First-principles data

| compound | space group | theory | remark | result |
|---|---|---|---|---|
| Co3BeB4 | Pm, no. 6 | PBE | - | magnetization M 0.0 μB/atom |
| cubic perovskite RbMnF3 | - | HSE06 | - | calculated bandgap energy 5.5 eV |
| KTiF4 | Cmcm, no. 63 | r2SCAN+rVV10 | - | largest local moment 0.68 Bohr magnetons; magnetization 0.00 T; energy of the lowest non-ferromagnetic order relative to the ferromagnetic state -28 meV per magnetic atom |
| MoCrB4 | R-3m, no. 166 | r²SCAN | - | bulk modulus B0 277 GPa |
| Mn9Be5Si13 | I4mm | r²SCAN | the magnetic order is undecided | largest local moment 0.12 Bohr magnetons |
| Cu3O4 | C2/m | r²SCAN | the magnetic order is undecided | magnetization M 0.1 μB/atom |
| InAlTe2 | I4/mcm, no. 140 | HSEsol | - | magnetization M 0.0 μB/atom |
| GaCrF6 | R-3 | PBE | - | volume per atom 13 Å3/atom |